Simulation summary

Co4Ir8MoTa3 in Cm by HSE06 -> V/N 13.6 Å^3/atom
Cd2ZnBeSeTe3 in Cm by HSE06 -> V/N 28.7 Å^3/atom
BiInRh in F-43m by MACE-MPA-0 (machine-learned potential) -> V/N 23.6 Å^3/atom
MnRbP in P4/nmm by PBEsol -> V/N 26.6 Å^3/atom
B4P3As in I-42m by PBEsol (remark: doubtful: it relaxed to a cell whose proportions differ from the given one's by over 8%) -> V/N 12.0 Å^3/atom
CuSrAs in P4/nmm by r²SCAN -> V/N 22.0 Å^3/atom
AlGa3NAs3 in Pmm2 by PBEsol -> V/N 19.0 Å^3/atom
HfPtCuIn in F-43m by r²SCAN -> V/N 17.0 Å^3/atom
Al4GaInSb4As2 in Cm by r²SCAN -> V/N 28.1 Å^3/atom
CoRb3H6 in Fm-3m by r2SCAN+rVV10 -> V/N 15.0 Å^3/atom
Sn6B3O9Br2Cl in R3 by r²SCAN -> V/N 19.1 Å^3/atom
AlY3 in Pm-3m by PBEsol -> V/N 26.2 Å^3/atom
Al3Pd in Pnma by PET-OMAD-S (machine-learned potential) -> V/N 16.1 Å^3/atom
Al2Ti3 in C2/m by PBEsol -> V/N 16.1 Å^3/atom
Sr5PbTe6 in P-31m by PBEsol -> V/N 36.2 Å^3/atom
Ta2W3CrN6 in C2/m by PBEsol -> V/N 9.9 Å^3/atom